Calculated properties

formula; system; functional; remark; result
amorphous SiO2 with 4.1 F per nm²; "C atom (bonded to 3 H and N; C-N 1.49 Å) of intact adsorbed Hf(NEtMe)4, coverage 0.69 per nm²"; r2SCAN ΔSCF on r2SCAN+rVV10 geometries; "not checked against measurements; one small patch, and a learned potential made the glass; the surface is metastable, as it has a lower form"; "core-level C 1s binding-energy shift (relative to C bonded to 3 H and N in gaseous Hf(NEtMe)4, a mean over 4 such atoms) 0.75 eV; initial-state part of the C 1s shift (relative to C bonded to 3 H and N in gaseous Hf(NEtMe)4, a mean over 4 such atoms) 1.43 eV; final-state (screening) part of the C 1s shift (relative to C bonded to 3 H and N in gaseous Hf(NEtMe)4, a mean over 4 such atoms) -0.68 eV"
bare monoclinic-phase ZrO2 (-111) substrate; "C atom (bonded to 2 H, C and Ga; C-C 1.53 Å, C-Ga 2.00 Å) of intact adsorbed GaEt3, coverage 0.75 per nm²"; PBEsol ΔSCF on r2SCAN+rVV10 geometries; not checked against measurements; core-level C 1s binding-energy shift (relative to C bonded to 2 H, C and Ga in gaseous GaEt3) -0.94 eV
adsorbate-free Ge(100) with buckled Ge-Ge dimers in a p(2×2) arrangement; "C atom (in C2H6N; bonded to 3 H and N; one of 2 alike) of reacted Ta(NMe2)5 (split into C8H24N4Ta (on Ge) and C2H6N (on Ge)), coverage 0.78 per nm²"; r2SCAN ΔSCF on r2SCAN+rVV10 geometries; "not checked against measurements; other products may be lower"; "core-level C 1s binding-energy shift (relative to C bonded to 3 H and N in gaseous Ta(NMe2)5) -0.69 eV; initial-state part of the C 1s shift (relative to C bonded to 3 H and N in gaseous Ta(NMe2)5) 0.89 eV; final-state (screening) part of the C 1s shift (relative to C bonded to 3 H and N in gaseous Ta(NMe2)5) -1.58 eV"
amorphous Al2O3 surface with OH at an areal density of 7.2 nm⁻²; "C atom (bonded to 3 H and N; one of 8 alike) of intact adsorbed Zr(NMe2)4, coverage 0.45 per nm²"; r2SCAN ΔSCF on r2SCAN+rVV10 geometries; "not checked against measurements; one small patch, and a learned potential made the glass; the surface is metastable, as it has a lower form; at best metastable, as a reacted form is lower"; "core-level C 1s binding-energy shift (relative to C bonded to 3 H and N in gaseous Zr(NMe2)4, a mean over 8 such atoms) -0.41 eV; initial-state part of the C 1s shift (relative to C bonded to 3 H and N in gaseous Zr(NMe2)4, a mean over 8 such atoms) 0.38 eV; final-state (screening) part of the C 1s shift (relative to C bonded to 3 H and N in gaseous Zr(NMe2)4, a mean over 8 such atoms) -0.79 eV"